CaSb2SnO6 [R3] / PBEsol / static dielectric constant 10.4
tetragonal SrCu2O2 [I41/amd, no. 141], ε_[110] = -0.8%, uniaxial / r2SCAN / static dielectric constant 13.4
orthorhombic BeHF [I212121, no. 24], (100) in-plane biaxial strain of -3% / r2SCAN / static dielectric constant 3.6
monoclinic CaBiO2Cl [P21/m, no. 11] / PBEsol / static dielectric constant 14.0
scheelite lutetium orthovanadate, sheared by +4.5% between the [100] and [001] axes / r2SCAN / static dielectric constant 16.0
rhombohedral NaNCO [R-3, no. 148], 4 GPa / r2SCAN / static dielectric constant 3.7
monoclinic Al2Ga2SiO8 [C2/m, no. 12] / r2SCAN / static dielectric constant 9.1
Ga2GeSe [I-42d] / r2SCAN (remark: doubtful) / static dielectric constant 15.8